Simulation summary

DFT (r2SCAN) run on orthorhombic Ni3Au2Ga8 (space group Cmmm, orthorhombic) finished: states at the Fermi level = 0.34 per eV per atom